DFT results

S adsorbed on clean Cu(110), coverage 16.7 nm⁻², reaction 1/2 S2(g) → S(surface), surface unit cell of 0.72 nm² / rev-vdW-DF2//r2SCAN+rVV10 (remark: r2SCAN+rVV10 missed its lab check; a rebuilt layer, which a real surface needn't reach) / mean reaction energy (from zero up to this coverage) -1.57 eV / mean reaction energy (from 11.2 per nm² up to this coverage) -1.20 eV